| Compound | Symmetry | Theory | ρλ along the worst axis [×10⁻¹⁶ Ω m²] |
|---|---|---|---|
| Rh2Cu5 | C2/c | r2SCAN | 18.6 |
| La2MgGaSe5 | Cmc2_1 | r²SCAN+rVV10 | 362 |
| La7AsN5 | Cmcm | r2SCAN | 124 |
| Pd3Ge | Cmcm | r2SCAN | 14.3 |